Computed values

r2SCAN+rVV10 predicts that amorphous C51H29Si15O5 at 2.197 g/cm³ (remark: a learned potential made the glass) has a c_v (harmonic, 500 K) of 1.31 J g⁻¹ K⁻¹ and a c_v (harmonic, 600 K) of 1.46 J g⁻¹ K⁻¹.